Calculated properties

[DFT (PBE)] AlSc₂, (101̄0) thin film, about 13 Å thick, with Mg for the outermost Sc: electron work function = 4.3 eV